Calculated properties

Task: estimate the r2SCAN result for the (2-1-12) surface of PbSb2O6-type CaSb2O6 (space group P-31m).
Answer: specific surface energy 1.16 J m⁻²

Task: estimate the r2SCAN result for the (041) surface of Co2AlB2 (space group Cmmm).
Answer: specific surface energy 1.63 J m⁻²

Task: estimate the r2SCAN+U result for the (100) surface of NaCrSi2O6 (space group C2/c).
Answer: specific surface energy 1.41 J m⁻²

Q: What does r2SCAN give for the monoclinic Ca₂BiScO₆ (111) surface (space group P2₁/c, #14)?
A: The specific surface energy is 1.29 J m⁻².

Q: What does r2SCAN give for the triclinic MoSb₁₄O₂₄ (001) surface (space group P1, #1)?
A: The specific surface energy is 0.11 J m⁻².

Q: What does r2SCAN give for the triclinic ordered CuIn₀.₅Al₀.₅SeS (101̄) surface (space group P1, #1)?
A: The specific surface energy is 0.50 J m⁻².

Task: estimate the r2SCAN result for the (131) surface of Sr2Ni5Zn5 (space group Cmmm) (no spin).
Answer: specific surface energy 1.22 J m⁻²

Q: What does r2SCAN give for the hexagonal Zr₃Cu₄Si₂ (303̄1) surface (space group P6̄2m, #189)?
A: The specific surface energy is 2.12 J m⁻².

Q: What does r2SCAN give for the tetragonal Zr₃Ir (110) surface (space group I4̄2m, #121)?
A: The specific surface energy is 1.72 J m⁻².

Task: estimate the r2SCAN result for the (010) surface of LuP3O9 (space group Cc) (remark: perhaps lowered by a distortion).
Answer: specific surface energy 1.40 J m⁻²

Task: estimate the r2SCAN result for the tetragonal Nb₅Ge₃ (211) surface.
Answer: specific surface energy 2.09 J m⁻²

Q: What does r2SCAN give for the orthorhombic NbPt₂ (001) surface (space group Immm, #71)?
A: The specific surface energy is 2.39 J m⁻².

Q: What does r2SCAN give for the rhombohedral Fe₂Co₂Ge (112̄0) surface (space group R3̄m, #166)?
A: The specific surface energy is 2.12 J m⁻².

Q: What does r2SCAN+rVV10 give for the (0001) surface of CaGaGeH (space group P3m1)?
A: The specific surface energy is 0.80 J m⁻².

Task: estimate the r2SCAN result for the tetragonal Ta₃Si₂ (201) surface (space group P4/mbm, #127).
Answer: specific surface energy 2.16 J m⁻²

Task: estimate the r2SCAN result for the hexagonal WRe₃ (101̄0) surface (space group P6̄m2, #187).
Answer: specific surface energy 2.93 J m⁻²

Task: estimate the r2SCAN+rVV10 result for the (20-1) surface of PrBi3Se6 (space group P21/m).
Answer: specific surface energy 0.44 J m⁻²

Task: estimate the r2SCAN result for the trigonal Sc₃PtCu₂ (101̄1) surface (space group P3̄m1, #164).
Answer: specific surface energy 1.47 J m⁻²

Q: What does r2SCAN+rVV10 give for the (150) surface of PrRhIn4 (space group Cmcm)?
A: The specific surface energy is 1.19 J m⁻².

Q: What does r2SCAN give for the orthorhombic CaBi₂ (010) surface (space group Cmcm, #63)?
A: The specific surface energy is 0.36 J m⁻².

Q: What does r2SCAN give for the monoclinic ordered Mg₀.₈Zn₀.₂Se (201̄) surface (space group P2₁, #4)?
A: The specific surface energy is 0.47 J m⁻².

Task: estimate the r2SCAN result for the trigonal ordered Ga₀.₈₇₅Al₀.₁₂₅N (112̄0) surface (space group P3m1, #156).
Answer: specific surface energy 2.03 J m⁻²

Task: estimate the r2SCAN result for the rhombohedral SnV₆O₁₂ (112̄0) surface (space group R3̄, #148) (remark: perhaps lowered by a distortion).
Answer: specific surface energy 0.95 J m⁻²

Task: estimate the r2SCAN result for the (010) surface of Ti2Pd2Au (space group Cmcm).
Answer: specific surface energy 1.61 J m⁻²

Q: What does r2SCAN give for the tetragonal La₂Cu₂Sn (110) surface (space group P4/mbm, #127)?
A: The specific surface energy is 0.97 J m⁻².

Q: What does r2SCAN give for the 3C-SiC (111) surface (remark: may be polar)?
A: The specific surface energy is 4.25 J m⁻².
Experimentally, SiC (hexagonal, P63mc) has a mean surface energy of 3 J/m².

Task: estimate the r2SCAN result for the hexagonal TaGeH (202̄1) surface (space group P6̄m2, #187).
Answer: specific surface energy 1.96 J m⁻²

Q: What does r2SCAN+rVV10 give for the cubic Sc₂Ni (110) surface (space group Fd3̄m, #227) (no spin)?
A: The specific surface energy is 1.74 J m⁻².

Task: estimate the r2SCAN result for the cubic Ti₃SiN₄ (100) surface (space group Pm3̄m, #221).
Answer: specific surface energy 0.29 J m⁻²

Task: estimate the r2SCAN+rVV10 result for the monoclinic Sn₃WO₆ (102) surface (space group C2/c, #15) (remark: perhaps lowered by a distortion).
Answer: specific surface energy 0.30 J m⁻²

Q: What does r2SCAN give for the (0001) surface of TiNb2C2 (space group R-3m)?
A: The specific surface energy is 2.68 J m⁻².

Task: estimate the r2SCAN+rVV10 result for the chalcopyrite ZnGeSb₂ (100) surface (space group I4̄2d, #122).
Answer: specific surface energy 0.71 J m⁻²